DFT results

SOGGA gives orthorhombic ordered Mg₀.₅Cd₀.₅Te in Amm2 (uniaxial strain ∥ [010]: +3%, transverse dimensions constant) a median photon energy of the optical transitions of 4.411 eV, a total energy per atom referenced to zero strain of 2.509 meV/atom and a uniaxial stress (tension positive) of 0.898 GPa.